An In atom (bonded to 6 O; 3.89 Å from the defect) at interstitial H (charge -1; as H on metal; nearest metals Zn at 1.6 Å, Zn at 1.7 Å, Zn at 3.2 Å, Zn at 3.2 Å and Zn at 3.2 Å) in amorphous ternary oxide containing indium and zinc in a mole ratio of 1 to 2 was studied in r2SCAN meta-GGA (remark: not checked against measurements; a learned potential made the glass; usually not the lowest form at this charge; without the cell's charged background, about 0.2 eV higher per unit of positive charge; with the core hole its sign may differ), where its In 1s binding energy shift without final-state effects, relative to the In average in the defect-free film equals -0.25 eV and its initial-state In 1s core-level shift (CLS) from the same atom's binding energy in the pristine structure equals 0.02 eV. Within r2SCAN meta-GGA, an In atom (bonded to 6 O; 3.27 Å from the defect) at interstitial H (charge -1; as H on metal; nearest metals Zn at 1.7 Å, In at 1.9 Å, In at 2.7 Å, In at 3.3 Å and Ga at 3.3 Å) in amorphous In-Ga-Zn oxide (In:Ga:Zn = 5:1:3) (remark: not checked against measurements; a learned potential made the glass; usually not the lowest form at this charge; without the cell's charged background, about 0.2 eV higher per unit of positive charge; with the core hole its sign may differ) is found to have an In 1s binding energy shift without final-state effects, relative to the In average in the defect-free film of -0.51 eV and an initial-state In 1s core-level shift (CLS) from the same atom's binding energy in the pristine structure of -0.06 eV. An In atom (neighbours O at 2.12, 2.23, 2.24, 2.25, 2.45 and 2.52 Å; H at 1.91 Å; nearest metal In at 3.22 Å; 1.91 Å from the defect) at interstitial H (charge -1; as H on metal; nearest metals In at 1.9 Å, In at 2.0 Å, In at 2.8 Å, In at 3.3 Å and In at 3.6 Å) in a-In2O3 was studied in r2SCAN meta-GGA (remark: not checked against measurements; a learned potential made the glass; usually not the lowest form at this charge; without the cell's charged background, about 0.2 eV higher per unit of positive charge; with the core hole its sign may differ), where its In 1s binding energy shift without final-state effects, relative to the In average in the defect-free film equals 0.00 eV and its initial-state In 1s core-level shift (CLS) from the same atom's binding energy in the pristine structure equals -0.09 eV. An In atom (bonded to 5 O; 2.94 Å from the defect) at interstitial H (charge -1; as a hydroxyl; nearest metals Zn at 2.4 Å, Zn at 2.4 Å, Ga at 2.8 Å, In at 2.9 Å and Ga at 3.0 Å) in non-crystalline In–Ga–Zn oxide with [In]:[Ga]:[Zn] = 2:1:1 was studied in r2SCAN meta-GGA (remark: not checked against measurements; a learned potential made the glass; it may ionize in a larger cell; metals trap two of the electrons, and in HSE06 such forms are almost never as stable as charge +1; without the cell's charged background, about 0.2 eV higher per unit of positive charge; with the core hole its sign may differ), where its In 1s binding energy shift without final-state effects, relative to the In average in the defect-free film equals 0.08 eV and its initial-state In 1s core-level shift (CLS) from the same atom's binding energy in the pristine structure equals 0.08 eV.